DFT results

compound & system & functional & remark & electron work function [eV] \\
\hline
Ge₂Sb₂Te & free-standing 2D crystal & PBEsol & - & 4.55 \\
In₂STe₂ & free-standing 2D crystal & PBE & doubtful & 5.57 \\
SnSeTe & sheet & PBE & doubtful & 5.03 \\
Nb₂InScS₄Se₄ & free-standing 2D crystal & PBE & doubtful & 5.53 \\
NiSBr & free-standing 2D crystal & PBE & - & 5.42 \\
GeSc₂Se₂Te₂ & free-standing 2D crystal & PBEsol & doubtful & 5.45 \\
NbSnSe2Te2 & sheet & PBEsol & doubtful & 5.00 \\
SnZrSe₃Te & free-standing 2D crystal & PBE & doubtful & 5.30 \\
TaMoTe4 & sheet & HSE06 & doubtful: this k-mesh is coarse for a metal & 5.21 \\
SnBaSe₂Te & free-standing 2D crystal & r2SCAN & doubtful & 5.63 \\
CdSnSe₂ & free-standing 2D crystal, on the lattice of SnGeSe2 & PBEsol & doubtful & 4.27 \\
CuCl₂ & free-standing 2D crystal, +0.5% biaxial strain in its plane & PBEsol & doubtful & 6.43 \\
CuO & free-standing 2D crystal, +1.2% uniaxial strain in its plane, at right angles to a shortest lattice vector & LDA & - & 5.36 \\
WNbTe₄ & free-standing 2D crystal & PBEsol & - & 5.00 \\
ordered Ta₀.₅Nb₀.₅SSe & free-standing 2D crystal, +1.6% biaxial strain in its plane & PBE & - & 4.95 \\
SnNbS₄ & free-standing 2D crystal & PBEsol & doubtful & 5.63 \\
SnZrSe₄ & free-standing 2D crystal & RPBE & - & 5.87 \\
PbGeCTe & free-standing 2D crystal, +2% biaxial strain in its plane & PBE & doubtful & 3.35 \\
SnHfS₂Se₂ & free-standing 2D crystal, +1.5% uniaxial strain in its plane, at right angles to a shortest lattice vector & r2SCAN & doubtful & 6.19 \\
ZrMoS₄ & free-standing 2D crystal & revPBE & - & 5.46 \\
AlSb & free-standing 2D crystal, +1.5% uniaxial strain in its plane, at right angles to a shortest lattice vector & PBEsol & - & 4.25 \\
ZrSeTe & free-standing 2D crystal & MS2 & - & 4.93 \\
AgF2 & sheet & PBEsol & - & 6.93 \\
SnWSe₄ & free-standing 2D crystal & PBE & - & 5.09 \\
Mn₂SbPSe₆ & free-standing 2D crystal & PBEsol & not the ground state; doubtful & 4.42 \\
HfTe₂ & free-standing 2D crystal & PW91 & - & 4.81 \\
MnS & free-standing 2D crystal & LDA & - & 4.93 \\
WReS3Te & sheet & WC & doubtful & 4.23 \\
ordered TaTe₁.₅Se₀.₅ & free-standing 2D crystal & PBE & doubtful & 4.51 \\
TiTe2 & sheet & RPBE & - & 4.80 \\
GeBiInTe4 & sheet, +2.4% uniaxial strain along a shortest lattice vector, other dimensions held & PBE & doubtful & 5.24 \\
ZnSiS3 & sheet & LDA & doubtful & 5.29 \\